DFT results

| Crystal | System | Theory | Remark | Harmonic wavenumber [cm-1] |
|---|---|---|---|---|
| hydroxylated α-Al2O3(0001) surface with 15.3 bridging OH groups per nm² | band of the O-H stretch of hydrogen-bonded OH bonded to two Al and Hf (one mode per cell) at the reacting site after the step O-H* + Hf(OMe)4 → O-Hf(OMe)3* + MeOH, 1.4 nm² supercell | rev-vdW-DF2 | such values missed their lab check in r2SCAN+rVV10; the product may have lower forms | 3478 |
| Si(110) covered with hydrogen except at the reacting site | band of the Si-H stretch of SiH bonded to three Si (one mode per cell) at the reacting site after the step GeH4(g) → GeH3* + H* (at two bonded surface atoms (bare Si and bare Si)), 1.3 nm² supercell | rev-vdW-DF2 | the product may have lower forms | 2066 |